According to DD-PBE0 on HSE06 geometries, a Ga-site vacancy adjacent to an O-site vacancy in beta-gallium(III) oxide (C2/m) (charge 0, spin 1/2, on the Ga site with 4 O at a mean 1.84 Å and the O site with 3 Ga at a mean 1.91 Å, about Cs symmetry, nucleus: Ga with 4 O at 1.82 to 1.87 Å, 4.29 Å from the atom with the most spin) has a ⁶⁹Ga quadrupolar coupling constant CQ of 16.2 MHz and a net spin within the atom's Voronoi cell of 0.000 electrons.